Calculated properties

compound & case & theory & remark & result \\
\hline
gas-phase DI channel e⁻ + SnF$_3$I → 2e⁻ + SnF$_3$⁺ + I & - & r2SCAN-D4//ωB97X-D3(BJ) & not checked against measurements & 0 K thermochemical threshold energy 12.62 eV \\
aqueous cleavage of the Sb-O bond of Sb(OH)2-OSb(OH)2 (a cluster model of the native oxide of a III-V compound of Sb) by HF2⁻ & 3 further explicit waters, etchant at 1 mol/L, associative path & r2SCAN-D4/SMD//B3LYP-D4 & this method missed its lab check & G(reactant complex) − G(separated reactants) at 25 °C 3.8 kJ/mol; Gibbs free energy difference ΔG at 25 °C of transition state 1 (Sb-F formation accompanied by H transfer) with respect to the sum of the isolated reactants 23.7 kJ/mol; free energy of intermediate 1 (adduct) at 25 °C with respect to the separated reactants 13.6 kJ/mol; relative Gibbs energy of TS2 (2 H transfers, 25 °C, separated reactants = 0) 16.6 kJ/mol; Gibbs free energy of the second intermediate (adduct) relative to the separated reactants at 25 °C 5.8 kJ/mol; G(product complex) − G(separated reactants) at 25 °C -15.9 kJ/mol \\
gas-phase dissociative electron attachment e⁻ + HfCl2(OEt) → HfCl(OEt) + Cl⁻ & - & B2GP-PLYP-D3(BJ)//ωB97X-D3(BJ) & not checked against measurements; the spin-orbit correction may lower a closed shell slightly too much & 0 K thermochemical threshold energy 1.59 eV \\
adsorbed Mo cluster of size n = 5 on Pt(111) & unreacted with the surface & RPBE & the same calculation in r2SCAN+rVV10 missed its lab check; rests on an intact structure that is metastable against reacting with the surface & energy of the heaped or upright form less the flat-lying form 0.32 eV \\